With DFT (r2SCAN), we obtain for the (100) surface of RuAsSe (P21/c) (11.2 Å film) a mean nearest-neighbor separation of 2.406 angstrom, a slab thickness between the outermost nuclei of 9.324 angstrom and a minimum nearest-neighbour distance of 2.340 angstrom. With rSCAN, we obtain for a neutral vacancy on the hafnium sublattice (VHf) in HfCoAl₅ (P4/mmm, #123) (28-atom supercell, referenced to the pure elements) (remark: doubtful: it includes the strain energy of another functional's geometry) a defect formation enthalpy ΔH_f of 1.7 eV. Calculations on copper-site lithium (LiCu) in CuAuF₅ (C2/c, #15) (1 out of 4) with rVV10 yield a lattice parameter a of 7.027 angstrom, a unit-cell parameter b of 8.028 angstrom, a c of 6.874 angstrom, an average bond length at the dopant site (4 nearest neighbors) of 1.981 angstrom and an atomic volume change ΔΩ/Ω_0 of -0.578 %. With DFT (r2SCAN), we obtain for a (001)-oriented surface of IrAg₂Zn₈ (Immm, #71) (17.0 Å slab) an average DOS within approximately ±0.2 eV of the Fermi level of 0.304 states/eV per atom.